First-principles data

tetragonal Ca₄Sb₂S (space group I-42d)
functional: r2SCAN+rVV10 and r2SCAN
remark: signs depend on the cell's orientation
e14 component of the piezoelectric stress tensor: 0.22 C m⁻²
e36 component of the piezoelectric stress tensor: 1.34 C m⁻²